First-principles data

## Mg8 Mn3 O11 (space group R-3m)
HSE06, on the structure from r2SCAN+U results
clamped-ion dielectric permittivity ε(∞): 3.38

## copper aluminium ditelluride (space group I-42d), temperature: 300, mass of: Te, mass: 32.1
Boltzmann equation in the hybrid HSE06, with Te's mass set to 32.1 results
wave-like tunneling fraction of κL at 300 K from the HSE06 Boltzmann transport equation with one element's atomic mass altered: 1.42 %
Γ_4ph/Γ_total of heat-carrying modes (300 K, BTE, HSE06, modified mass for one element): 14.1 %
50% heat accumulation mean free path Λ50 at 300 K from the Boltzmann transport equation (HSE06, mass substitution on one element): 352.4 nm
a-axis phonon thermal conductivity κph at T = 300 K from HSE06 Boltzmann transport with one element's mass artificially changed: 7.07 W/(m K)
BTE-calculated LTC along the b axis at 300 K using the HSE06 hybrid functional with one element assigned a different mass: 7.07 W/(m K)
HSE06 phonon thermal conductivity in the c direction at 300 K from the Boltzmann transport equation with the mass of one atomic species changed: 7.98 W/(m K)

## Bi2O2S (space group Pnnm), (031) surface
r2SCAN+rVV10 results
surface energy σ: 0.69 J m⁻²

## Al1 Ge7 Zr4 (space group I-4m2)
DFT (r2SCAN) results
net spin moment: 0.00 μB per atom